Calculated properties

## the gas-phase ligand exchange Ti(CH3)2Cp2 + AlCl3 → Ti(CH3)2CpCl + AlCpCl2
ωB97M-V//ωB97X-D3(BJ) results
remark: not checked against measurements
enthalpy change of the reaction at 298 K: 28.9 kJ mol⁻¹
molar Gibbs energy change on reaction at 100 °C and a pressure of 1 bar: 9.5 kJ mol⁻¹
molar Gibbs energy change on reaction at 200 °C and a pressure of 1 bar: 4.5 kJ mol⁻¹
molar Gibbs energy change on reaction at 300 °C and a pressure of 1 bar: -0.6 kJ mol⁻¹
molar Gibbs energy change on reaction at 400 °C and a pressure of 1 bar: -5.7 kJ mol⁻¹

## gas-phase reaction CF2C(OH)CHC(CF3)OH → CF2CCHC(CF3)O + H2O
rev-vdW-DF2//PBE0-D3(BJ) results
remark: not checked against measurements
reaction enthalpy ΔrH at T = 298 K: 117.9 kJ mol⁻¹

## gas-phase protolysis NbCp(CO)4 + CH3OH → Nb(CH3O)(CO)4 + CpH
ωB97M-V//ωB97X-D3(BJ) results
remark: this method missed its lab check on transition metals' reaction enthalpies
enthalpy change of the reaction at 298 K: 137.3 kJ mol⁻¹
molar Gibbs energy change on reaction at 100 °C and a pressure of 1 bar: 132.1 kJ mol⁻¹
molar Gibbs energy change on reaction at 200 °C and a pressure of 1 bar: 130.9 kJ mol⁻¹
molar Gibbs energy change on reaction at 300 °C and a pressure of 1 bar: 129.8 kJ mol⁻¹
molar Gibbs energy change on reaction at 400 °C and a pressure of 1 bar: 128.7 kJ mol⁻¹

## the gas-phase protolysis Sc(MeCp)3 + CH3OH → Sc(CH3O)(MeCp)2 + MeCpH, MeCpH: 1-methylcyclopentadiene
ωB97M-V//ωB97X-D3(BJ) results
remark: this method missed its lab check on transition metals' reaction enthalpies
enthalpy change of the reaction at 298 K: -48.5 kJ mol⁻¹
molar Gibbs energy change on reaction at 100 °C and a pressure of 1 bar: -67.8 kJ mol⁻¹
molar Gibbs energy change on reaction at 200 °C and a pressure of 1 bar: -72.7 kJ mol⁻¹
molar Gibbs energy change on reaction at 300 °C and a pressure of 1 bar: -77.5 kJ mol⁻¹
molar Gibbs energy change on reaction at 400 °C and a pressure of 1 bar: -82.2 kJ mol⁻¹

## gas-phase proton-transfer reaction SiCl2F2 + HF → SiClF3 + HCl
PBE0-D3(BJ)//ωB97X-D3(BJ) results
enthalpy change of the reaction at 298 K: -48.8 kJ mol⁻¹

## gas-phase proton-transfer reaction Al(CH3O)Cl2 + CH3OH → Al(CH3O)2Cl + HCl
CCSD(T)//ωB97X-D3(BJ) results
enthalpy change of the reaction at 298 K: 19.0 kJ mol⁻¹